Simulation summary

monoclinic Os<sub>4</sub>Sr<sub>7</sub>O<sub>19</sub> (C2/m), (100) slab, outermost layer 2 O, subsurface Sr by DFT (r2SCAN) -> mean of the two principal surface stresses (tension positive) 0.1 N/m
A15 Ta<sub>3</sub>Sb, (211) slab, outermost layer Ta, subsurface TaSb by DFT (r2SCAN) -> mean of the two principal surface stresses (tension positive) 1.9 N/m
orthorhombic Al<sub>4</sub>La<sub>2</sub>O<sub>9</sub> (Pbam), (010) slab, outermost layer La, subsurface 2 O and Al by DFT (r2SCAN) -> mean of the two principal surface stresses (tension positive) 0.9 N/m
LuNbO4 (P2/c), (010) surface, ending in 2 O over Lu by DFT (r2SCAN) -> mean of the two principal surface stresses (tension positive) 1.6 N/m
LaCuTeS (P21/c), (010) surface, ending in S over Cu by DFT (r2SCAN) -> mean of the two principal surface stresses (tension positive) 0.6 N/m
monoclinic Ag<sub>2</sub>Ca<sub>6</sub>Sr (C2/m), (001) slab, outermost layer half a layer of Sr, subsurface Ca by DFT (r2SCAN) -> mean of the two principal surface stresses (tension positive) 0.3 N/m
tetragonal In<sub>8</sub>Mg (I4/mmm), (110) slab, outermost layer 3 In, subsurface MgIn<sub>2</sub> by DFT (r2SCAN) -> mean of the two principal surface stresses (tension positive) 1.6 N/m
hexagonal AlPdTb, (10-10) slab, outermost layer Tb, subsurface Pd by DFT (r2SCAN) -> mean of the two principal surface stresses (tension positive) 1.0 N/m
cubic Cr<sub>4</sub>CoNiS<sub>8</sub> (F-43m), (310) slab, outermost layer half a layer of Cr<sub>2</sub>S<sub>4</sub>, subsurface 2 S by DFT (r2SCAN) -> mean of the two principal surface stresses (tension positive) -0.3 N/m
monoclinic Tl<sub>2</sub>Cd<sub>3</sub>Sb<sub>3</sub> (C2/m), (100) slab, outermost layer TlSb, subsurface Tl by r2SCAN+rVV10 -> mean of the two principal surface stresses (tension positive) 0.5 N/m
trigonal In<sub>3</sub>Sr<sub>9</sub>O<sub>2</sub> (P-3m1), (10-10) slab, outermost layer half a layer of Sr, subsurface Sr by DFT (r2SCAN) -> mean of the two principal surface stresses (tension positive) 0.6 N/m
monoclinic SrNi(CN)<sub>4</sub>·5H<sub>2</sub>O (C2/m), (11-2) slab, outermost layer SrN<sub>2</sub>H<sub>2</sub>, subsurface C<sub>2</sub>N<sub>2</sub>H<sub>3</sub>O<sub>2</sub> by r2SCAN+rVV10 -> mean of the two principal surface stresses (tension positive) 0.4 N/m
Cu2CdGeSe2S2 (Fmm2), (010) surface, ending in half a plane of Cu over Se by DFT (r2SCAN) -> mean of the two principal surface stresses (tension positive) 0.1 N/m
TbCrO4 (I41/amd), (100) surface, ending in O over TbCrO2 by DFT (r2SCAN) -> mean of the two principal surface stresses (tension positive) 1.3 N/m
K2LiAlH6 (R-3m), (01-12) surface, ending in K over H by DFT (r2SCAN) -> mean of the two principal surface stresses (tension positive) 0.1 N/m
KTlBr4 (Pnna), (001) surface, ending in 2 Br over TlBr2 by r2SCAN+rVV10 -> mean of the two principal surface stresses (tension positive) 0.0 N/m
monoclinic Rb<sub>3</sub>BAs<sub>2</sub> (C2/c), (11-1) slab, outermost layer Rb, subsurface As by r2SCAN+rVV10 -> mean of the two principal surface stresses (tension positive) 0.2 N/m
hexagonal Ga<sub>2</sub>Y (P6/mmm), (10-10) slab, outermost layer Ga, subsurface Y by DFT (r2SCAN) -> mean of the two principal surface stresses (tension positive) 2.9 N/m
triclinic AgP<sub>15</sub> (P-1), (1-10) slab, outermost layer P, subsurface 2 P, 2 P, P and P by r2SCAN+rVV10 -> mean of the two principal surface stresses (tension positive) 0.0 N/m
orthorhombic AlAuDy (Pnma), (100) slab, outermost layer Dy, subsurface Al by DFT (r2SCAN) -> mean of the two principal surface stresses (tension positive) 0.3 N/m
orthorhombic monostrontium ruthenate (C222<sub>1</sub>), (010) slab, outermost layer half a layer of Sr<sub>2</sub>O<sub>2</sub>, subsurface 2 O by DFT (r2SCAN) -> mean of the two principal surface stresses (tension positive) 0.0 N/m
tetragonal IrAl<sub>2</sub>O<sub>6</sub> (P4<sub>2</sub>/mnm), (100) slab, outermost layer 3 O, subsurface Al<sub>2</sub>Ir by DFT (r2SCAN) -> mean of the two principal surface stresses (tension positive) 1.1 N/m
orthorhombic TaAgK<sub>2</sub>S<sub>4</sub> (Fddd), (001) slab, outermost layer K, subsurface 2 S by r2SCAN+rVV10 -> mean of the two principal surface stresses (tension positive) 0.2 N/m
K2Mo2O7 (P-1), (001) surface, ending in O over K by DFT (r2SCAN) -> mean of the two principal surface stresses (tension positive) 0.5 N/m